Simulation summary

ZrMoN2 (space group P-6m2), -0.5% biaxial strain in the (0001) plane by DFT (r2SCAN) -> wavenumber of the lowest-lying optical phonon at the Brillouin zone centre (negative if imaginary) 82.94 cm-1
K2TaNbO6 (space group P4/mmm) by DFT (PBEsol) -> wavenumber of the lowest-lying optical phonon at the Brillouin zone centre (negative if imaginary) -172.5 cm-1, ⟨ε∞⟩ 6.019, n∞ (orientational average) 2.453 [experiment: KTa0.5Nb0.5O3 (alloy): refractive index 2.275 (film, at 488 nm)]
tetragonal B3P2As (space group No. 119), uniaxially strained by +1% along [100] by MACE-MPA-0+D3(BJ) (machine-learned potential) -> wavenumber of the lowest-lying optical phonon at the Brillouin zone centre (negative if imaginary) 191.9 cm-1
L10 PdZn (space group P4/mmm), +1% uniaxial strain along [100] by DFT (PBEsol) -> wavenumber of the lowest-lying optical phonon at the Brillouin zone centre (negative if imaginary) 180.2 cm-1